First-principles data

Within PET-OMat-S (machine-learned potential), Mg3NiO4 (Pm-3m, cubic) (remark: not the ground state) is found to have a ΔE_mix vs. Fm-3m MgO and Fm-3m NiO of -8.721 meV atom⁻¹.